Calculated properties

1. C2 Hf3 Nb1 Sn2 [P3m1, trigonal]: r2SCAN Sn 5p-band center vs. E_F (occupied states) -3.50 eV, number of electrons in occupied 2p states per C atom 3.3, C 2p-band center vs. E_F (occupied states) -4.11 eV
2. Br6 Sr1 Th1 [C2/m, monoclinic]: r²SCAN+rVV10 E_form -2.08 eV per atom
3. ordered W0.5Mo0.5Mn2 [F-43m, cubic]: r2SCAN DOS(E_F) 0.65 per eV per atom
4. Cu1 Hf2 Si4 [Cmcm, orthorhombic]: r2SCAN modulus of rigidity 100 GPa, Young's modulus E 242 GPa, Poisson ratio 0.21, density ρ 8.15 g/cc, bulk modulus B 138 GPa, A^U 0.41
5. Cu4 Pd5 W1 [P4/mmm, tetragonal]: r2SCAN DOS(E_F) (with SOC) 0.49 per eV per atom
6. C20H16O2 [P-1]: r²SCAN+rVV10 shifted to the HSE06 gap long-wavelength limit of the optical refractive index n_∞ 1.90, clamped-ion dielectric permittivity ε(∞) 3.60, RI at 589 nm 2.01, long-wavelength Δn 0.384, double refraction for 589 nm light 0.519, Abbe coefficient 8.0
7. Rb2 Se3 Th1 [C2/m, monoclinic]: r²SCAN+rVV10 number of electrons in occupied 4p states per Rb atom 6.0, mean energy of the filled rubidium 4p states measured from the valence band edge -9.96 eV, number of electrons in occupied 6d states per Th atom 2.2, number of electrons in occupied 5f states per Th atom 0.6, mean energy of the filled thorium 5f states measured from the valence band edge -0.52 eV, number of electrons in occupied 4p states per Se atom 4.8
8. AuSb3 [R-3m]: r²SCAN+rVV10 spectral reflectance R(λ) at 450 nm 88 %, spectral reflectance R(λ) at 550 nm 88 %, spectral reflectance R(λ) at 633 nm 88 %, spectral reflectance R(λ) at 650 nm 88 %
9. C8H21NO4S [P-1]: r²SCAN+rVV10 shifted to the HSE06 gap long-wavelength limit of the optical refractive index n_∞ 1.55, clamped-ion dielectric permittivity ε(∞) 2.41, RI at 589 nm 1.56, long-wavelength Δn 0.015, double refraction for 589 nm light 0.016, Abbe coefficient 80
10. Cl6 Cs2 Ir1 Li1 [P-3m1, trigonal]: r²SCAN+rVV10 volume per atom 26.1 Å3/atom
11. Ca2 Cl8 Na1 Y1 [P2/m, monoclinic]: r²SCAN+rVV10 shifted to the HSE06 gap optical absorption edge at 1 μm⁻¹ (direct transitions only) 6.35 eV, calculated absorption onset relative to the band gap 0.12 eV, optical absorption edge at 10 μm⁻¹ (direct transitions only) 6.56 eV, 589 nm absorption coefficient due to k-conserving transitions 0.00 per μm, theoretical maximum power conversion efficiency of a 0.5 μm thick solar cell from direct absorption 0.0 %
12. P2 Pu1 Rb1 S7 [P21/c, monoclinic]: r2SCAN E_form -1.02 eV per atom
13. Fe14ZnGe [Cmmm]: r2SCAN Zn atomic magnetic moment μ(Zn) -0.09 μ_B, Ge atomic magnetic moment μ(Ge) -0.11 μ_B
14. Ca2 Ga1 Ge2 [P4/mbm, tetragonal]: r2SCAN unscreened free-carrier plasma energy ħω_p 3.87 eV, lowest principal unscreened plasma frequency 3.12 eV, lowest plasmon energy 13.16 eV, plasmonic quality factor −ε_1/ε_2 at 633 nm 0.12, solar-weighted absorptance of an optically thick sample 45 %, T_lum (film thickness 10 nm) 25 %
15. Na3Pu3TeS8 [R-3m]: r2SCAN nearest-neighbour Te–S distance 2.68 Å, nearest-neighbour Pu–S distance 2.80 Å, nearest-neighbour Na–S distance 2.93 Å
16. Cr2 F8 W1 [P-1, triclinic]: r²SCAN+U average QTAIM atomic volume of Cr 10.8 Å³, average QTAIM atomic volume of W 11.6 Å³, average QTAIM atomic volume of F 13.7 Å³